Calculated properties

| Compound | Symmetry | Case | Method | Remark | Result |
|---|---|---|---|---|---|
| Fe2CoPtB2 | Fmm2 | (110) surface, 3.7 Å film | HSE06 | - | net spin moment 1.3 μB per atom |
| cubic TiCoPdGa | No. 216 | Fe_Co, 1/8 substitution | r2SCAN+rVV10 | - | N(E) within ~0.4 eV of EF 0.381 states/eV per atom; spin polarisation in the vicinity of the Fermi level 37.24 %; total magnetic moment per cell 14.11 μ_B; max. atomic spin moment ms 1.857 μ_B |
| monoclinic Ga₆N₃P₂As | No. 6 | B_Ga (site 4 of 6), 1/12 substitution | r2SCAN+D3(BJ) | - | energy of substitution 0.7 eV |
| In3Ga2PSb4 | Imm2 | - | r2SCAN | - | unit cell dimension a 4.410 angstrom; cell length b 4.423 angstrom; c-axis lattice parameter 31.40 angstrom; density 5.434 g cm⁻³; mean nearest-neighbour distance 2.683 angstrom; minimum nearest-neighbour distance 2.514 angstrom |
| Cd2HgS3 | P3m1 | (11-20) surface, 8.3 Å film | WC | doubtful: it includes the strain energy of another functional's geometry | E_surf 0.3 J m⁻² |
| SrMg6Sn2 | P4/mmm | - | vdW-DF2 | doubtful | N(E) within ~0.4 eV of EF 0.374 states/eV per atom |
| trigonal Ba₃MgFe₂O₉ | No. 164 | - | r2SCAN | - | unit cell dimension a 5.577 angstrom; c-axis lattice parameter 6.847 angstrom |
| Hf6CoPd2 | Amm2 | (010) surface, 13.7 Å film | HSE06 | - | calculated E_gap 0.0 eV |
| tetragonal CaIr₂Zn₄ | No. 139 | V_Ca⁰, supercell size: 28 atoms | r2SCAN+SOC | - | N(E) within ~0.4 eV of EF 0.494 states/eV per atom |
| (1 0 0) orthorhombic Si₂CSn surface | No. 42 | thickness t = 9.2 Å | r2SCAN | - | EA 4.2 eV |
| orthorhombic VPd₆Cu₅ | No. 65 | - | PBEsol | - | lowest optical phonon frequency at Γ (imaginary shown as negative) 95.87 cm^-1 |
| (0 0 1) orthorhombic FeAl₅ surface | No. 51 | thickness t = 13.9 Å | HSE06 | - | N(E) within ~0.2 eV of EF 0.347 states/eV per atom |
| orthorhombic SrPdZn | No. 62 | - | SOGGA | - | calculated E_gap 0.0 eV |
| monoclinic Cu₂Al₂SSe₃ | No. 5 | - | SevenNet-l3i5 (machine-learned potential) | - | bulk modulus 68 GPa |
| CuP2BiSe6 | R-3 | sheet, 2 layers | rev-vdW-DF2 | - | EA 4.6 eV |
| monoclinic W₄Mo₂C₃ | No. 8 | - | BEEF-vdW | - | N(E) within ~0.2 eV of EF 0.607 states/eV per atom |
| monoclinic Bi₃AsS₃ | No. 11 | Sn_As, 1/4 substitution | HSE06 | - | calculated width of the largest electronic gap close to EF 0.610 eV; calculated highest occupied to lowest unoccupied eigenvalue gap 0.000 eV |
| (1 1 0) tetragonal Hf₂MnIn surface | No. 123 | thickness t = 4.4 Å | v2-sregTM | - | N(E) within ~0.2 eV of EF 0.804 states/eV per atom |
| trigonal Ga₄TeSe₂S | No. 156 | Sb_S, 1/4 substitution | rev-vdW-DF2 | doubtful: the moment doesn't fit the electron count, so bands are partly filled on this k-mesh | total magnetic moment per cell 0.556 μ_B; max. atomic spin moment ms 0.055 μ_B |
| cubic Ba₂AuAs | No. 225 | - | AFQMC | - | atomization energy per atom 3.617 eV per atom |
| La2Ir4CuSi3 | P-4m2 | neutral O interstitial, 30-atom cell, from the pure elements | r2SCAN | - | formation energy E_f -2.3 eV |
| CaYPd4Al2 | P-6m2 | (11-20) surface, 8.6 Å film | PBEsol | - | workfunction 3.8 eV |
| monoclinic Ta₂RuSi₂ | No. 12 | V_Si⁰, pure-element reservoirs, 30-atom supercell | PBEsol | - | formation energy E_f 3.5 eV |
| rhombohedral In₄Al₃PAs₆ | No. 160 | Hg_In (site 1 of 4), 1/12 substitution | LDA | doubtful: it includes the strain energy of another functional's geometry | energy of substitution 1.1 eV |
| monoclinic CsCaMnCl₆ | No. 5 | Clᵢ⁰, supercell size: 27 atoms | HISS | - | calculated highest occupied to lowest unoccupied eigenvalue gap 1.791 eV; total magnetic moment per cell 11 μ_B; max. atomic spin moment ms 3.886 μ_B |
| (0 1 0) orthorhombic Nb₃Ru surface | No. 71 | thickness t = 9.0 Å | r2SCAN | - | N(E) within ~0.2 eV of EF 0.816 states/eV per atom |
| (112̄0) rhombohedral FeCoNi₃ surface | No. 160 | thickness t = 6.1 Å | MEAM (force field) | - | E_surf 2.1 J m⁻² |
| orthorhombic Ca₅Pd₂Ge | No. 69 | Ni_Pd, 1/8 substitution | r2SCAN | - | unit cell dimension a 10.90 angstrom; cell length b 10.86 angstrom; c-axis lattice parameter 14.28 angstrom; doped-site bond distance d_avg, averaged over the 9 nearest neighbours 2.971 angstrom; volume change per atom -0.477 % |
| (1 1 0) tetragonal Y₅P₄S surface | No. 87 | thickness t = 12.5 Å | r2SCAN | - | E_surf 1.4 J m⁻² |
| orthorhombic Ni₆Cu₅Al | No. 71 | - | PBEsol | - | N(E) within ~0.4 eV of EF 1.108 states/eV per atom |
| (112̄0) rhombohedral Li₂CaAg₂P₂ surface | No. 166 | thickness t = 10.6 Å | r2SCAN | - | mean nearest-neighbour distance 2.561 angstrom; slab thickness d between the centres of the outermost atoms 8.852 angstrom; minimum nearest-neighbour distance 2.445 angstrom |
| monoclinic CdZn₃S₃Te | No. 8 | - | BEEF-vdW | - | calculated E_gap 0.3 eV |